Calculated properties

monoclinic HfO2, lanthanum-tantalum pair (La_Hf–Ta_Hf), charge +1, spin 1/2, about C1 symmetry, nucleus: Hf with 7 O at 2.02 to 2.23 Å, 3.12 Å from the atom with the most spin by DD-PBE0 on HSE06 geometries → local spin population from Voronoi analysis -0.004 electrons
3C-SiC, boron-hydrogen pair (B_C–H_i), 3C polytype, charge +1, spin 1/2, about C2v symmetry, nucleus: Si with 3 C at 1.87 to 1.88 Å and 1 B at 2.01 Å, 2.01 Å from the atom with the most spin, mean of 2 alike by HSE (remark: probably depends on the cell's size) → local spin population from Voronoi analysis 0.051 electrons, PAW-sphere p spin population of the atom 0.029 electrons, d contribution to the site's PAW-sphere spin magnetisation 0.011 electrons